{"compound": "the reaction MoF6* → MoF5* + F* on Mo(111)", "method": "harmonic transition-state theory on r2SCAN+rVV10//rev-vdW-DF2", "remark": "the same calculation in rev-vdW-DF2 missed its lab check on barriers; the saddle is mainly another motion than the bond's breaking", "log10(kf/s⁻¹) at 200 °C": 13.0, "log10(kf/s⁻¹) at 300 °C": 12.9, "log10(kf/s⁻¹) at 400 °C": 12.7, "log10 of the reverse rate coefficient in s⁻¹ per surface site at 300 °C, for unit coverages of the reacting species": -6.2, "log10 of the reactive sticking coefficient at 300 °C": 0.0}
{"compound": "dissociation of adsorbed Zn(C2H5)2Cl into adsorbed Zn(C2H5)2 and Cl on Ru(0001)", "method": "harmonic transition-state theory on rev-vdW-DF2", "remark": "this method missed its lab check on barriers; a reactant or product has no intact minimum; further bonds break past the saddle", "log10(kf/s⁻¹) at 200 °C": 11.5, "log10(kf/s⁻¹) at 300 °C": 11.7, "log10(kf/s⁻¹) at 400 °C": 11.9}
{"compound": "the reaction Al(hfac)* → Al* + hfac* on Ir(111)", "system": "hfac: hexafluoroacetylacetonate", "method": "harmonic transition-state theory on RPBE//rev-vdW-DF2", "log10(kf/s⁻¹) at 200 °C": -6.3, "log10(kf/s⁻¹) at 300 °C": -3.0, "log10(kf/s⁻¹) at 400 °C": -0.7, "log10 of the reverse rate coefficient in s⁻¹ per surface site at 300 °C, for unit coverages of the reacting species": 10.9}
{"compound": "the reaction CCHCHC(C)CHC* → CCHCHCCHC* + C* on Rh(111)", "method": "harmonic transition-state theory on RPBE//rev-vdW-DF2", "remark": "the saddle has no imaginary mode on a rigid slab; the barrier may be too low, as DFT didn't follow the whole path", "log10(kf/s⁻¹) at 200 °C": 0.4, "log10(kf/s⁻¹) at 300 °C": 2.6, "log10(kf/s⁻¹) at 400 °C": 4.1, "log10 of the reverse rate coefficient in s⁻¹ per surface site at 300 °C, for unit coverages of the reacting species": 5.4}